Calculated properties

Compound, Space group, System, Theory, Remark, Result, measured
ilmenite CdSnO3 (11-20), "R-3, no. 148", 5.5 Å thick film, PBE0, -, ionisation energy 7.92 eV, -
C40 CrSi2, P6222, "(0001) surface, 10.6 Å film", PBEsol, doubtful, WF 4.35 eV, CrSi2 (P6222): work function = 3.9 eV (approximate mid-value of reported values)
RuNiSi4 (101), "P4/mmm, no. 123", 6.4 Å thick film, PBE, -, mean density of states in a window of roughly ±0.2 eV centred on E_F 0.400 states/eV per atom, -
InGa3PSb3, "Pm, no. 6", -, PBEsol, -, average distance from Ga to its 4 nearest neighbors 2.599 Å; average distance from In to its 4 nearest neighbors 2.707 Å, -
YScInN3, I4mm, -, SevenNet-l3i5 (machine-learned potential), -, volume per atom 13.2 Å³/atom, -
NiAs-type CrSe, P63/mmc, "(10-10) surface, 9.8 Å film", PBE, not the ground state, avg. NN distance r_NN 2.630 Å; extent of the slab's atomic coordinates along the surface normal 8.780 Å; shortest interatomic distance 2.622 Å, -
LiAgCl2, P4/mmm, "(110) surface, 13.3 Å film", PBEsol, -, ionisation energy 4.84 eV, -
PdNiGe2, "Pmn21, no. 31", -, PBE, doubtful: it includes the strain energy of another functional's geometry, ΔH_f -0.33 eV atom⁻¹, -